zinc silicon nitride (P3m1)
functional: PBE+D3
remark: without LO-TO splitting
maximum zone-center phonon frequency (no LO-TO splitting): 1002 cm^-1

In$_{2}$GaAs$_{2}$Sb (Cm), +0.8% biaxial strain in the (100) plane
functional: PBEsol
strain energy: 1.132 meV/atom
average in-plane stress (tensile positive): 0.835 GPa